Computed values

DFT-PBEsol predicts that ZrNbAl$_2$Ga$_2$ in Imm2 has a cell volume per atom of 16 Å^3/atom.
SevenNet-l3i5 (machine-learned potential) gives Nb$_3$Ni in Pm$\bar{3}$n a bulk modulus B of 185 GPa.
HISS predicts that Rb$_2$AsOF$_5$ in I4mm (under biaxial strain of -0.5% in the (110) plane) has a theoretical E$_g$^dir of 6.515 eV.
DFT-HSE06 gives PbTlFCl2 in P21/m a theoretical E$_g$^dir of 4.147 eV.
DFT-PBEsol gives zinc-blende CdO a Voigt–Reuss–Hill shear modulus of 15.71 GPa, a Young's modulus (Voigt–Reuss–Hill average) of 44.89 GPa, a second-order elastic constant C$_{11}$ of 113.9 GPa, a second-order elastic constant C$_{12}$ of 100.9 GPa, a second-order elastic constant C$_{44}$ of 27.96 GPa and a ν$_{VRH}$ of 0.429.
PET-MAD-S 1.6 (machine-learned potential) gives rock-salt TiC in Fm-3m (+1.5% uniaxial strain along [001]) a strain energy E$_s$ of 3.047 meV atom⁻¹ and a uniaxial tensile stress (negative in compression) of 6.259 GPa.
DFT-r2SCAN gives Al5N2AsSb2 in Cm a cell volume per atom of 19 Å^3/atom.
DFT-HSE06 gives full-Heusler MnCo$_2$Ge (at p = 2.5 GPa) a minimum optical phonon frequency ω$_{min}$ at the Γ point (imaginary modes negative) of 220.8 cm⁻¹.
DFT-HSE06 predicts that NbMoPt$_4$ in Pmmm has a theoretical E$_g$ of 0.0 eV.
DFT-HSE06 predicts that BaPd$_2$Si in R$\bar{3}$m has a theoretical E$_g$ of 0.0 eV.
DFT-r2SCAN predicts that CuSnTe$_2$ in R$\bar{3}$m has a resistivity–mean free path product in the basal plane of 19.84 10⁻¹⁶ Ω m² and a product of resistivity and electron mean free path along the c direction of 17.72 10⁻¹⁶ Ω m².
DFT-PBEsol predicts that AlBP2 in P-4m2 (-0.5% biaxial strain in the (001) plane) has a minimum optical phonon frequency ω$_{min}$ at the Γ point (imaginary modes negative) of 177.2 cm⁻¹, a mean κ$_{lat}$ (T = 300 K) of 90.43 W m⁻¹ K⁻¹, a 300 K lattice thermal conductivity (LTC) transverse to the c axis of 96.46 W m⁻¹ K⁻¹, a c-axis phonon thermal conductivity κ$_{ph}$ at T = 300 K of 78.38 W m⁻¹ K⁻¹ and an average κ$_L$ at 300 K (isotopically pure) of 91.71 W m⁻¹ K⁻¹.
In the lab, AgGaSe2 (I-42d) shows a formation enthalpy of -239.4 kJ/mol (298 K, EMF). optB88-vdW gives AgGaSe$_2$ in P$\bar{4}$m2 (remark: doubtful: it includes the strain energy of another functional's geometry) a ΔH$_f$ of -0.4 eV per atom.
r2SCAN+D3(BJ) predicts that CsKLuInCl$_6$ in R3 has an electron effective mass of 0.96 m_e.
MEAM (force field) predicts that Cr2Mn in Cmcm (+1.6% biaxial strain in the (010) plane, other dimensions held) (remark: without LO-TO splitting) has a highest-frequency Γ mode without LO–TO splitting of 239 cm⁻¹.
r2SCAN+D3(BJ) gives IrSF in P3m1 (remark: without LO-TO splitting) a highest-frequency Γ mode without LO–TO splitting of 474 cm⁻¹.
HSE06+BSE predicts that spinel CdGa2O4 in Fd-3m has a refractive index at 589 nm including excitonic effects of 2.117.
WC predicts that Zr$_4$PdPtSi$_4$ in C2/m (remark: doubtful: it includes the strain energy of another functional's geometry) has a mixing energy relative to Zr$_2$PtSi$_2$ and Zr$_2$PdSi$_2$ in the Immm structure of -1.385 meV atom⁻¹.
DFT-PBEsol predicts that MgPbSn2Te4 in P2/m (+3% biaxial strain in the (001) plane) (remark: without LO-TO splitting) has a highest-frequency Γ mode without LO–TO splitting of 157 cm⁻¹.
DFT (LDA) gives CoNiIn$_2$ in P4/mmm a N(E) within ~0.2 eV of E$_F$ of 0.589 states/eV per atom, a mean magnitude of the group velocity on the Fermi surface of 4.441 10⁵ m/s, a spin polarization ratio near the Fermi energy of -10.77 % and a maximum site-projected spin moment of 0.673 μB.
PET-OMAD-S (machine-learned potential) gives Ti$_6$ZnGa in Pm$\bar{3}$ a Voigt–Reuss–Hill shear modulus of 57.70 GPa, a Young's modulus (Voigt–Reuss–Hill average) of 148.0 GPa, a second-order elastic constant C$_{11}$ of 206.7 GPa, a second-order elastic constant C$_{12}$ of 66.89 GPa, a second-order elastic constant C$_{44}$ of 50.73 GPa and a ν$_{VRH}$ of 0.283.
DFT-HSE06 predicts that CaGaSi in Imma has a ΔH$_f$ of -0.3 eV per atom.
DFT-r2SCAN gives SrCuH$_4$ in I4/mcm (remark: without LO-TO splitting) a highest-frequency Γ mode without LO–TO splitting of 1593 cm⁻¹.
DFT (LDA) gives Sr$_2$PdIn$_3$ in Cm a N(E) within ~0.2 eV of E$_F$ of 0.402 states/eV per atom.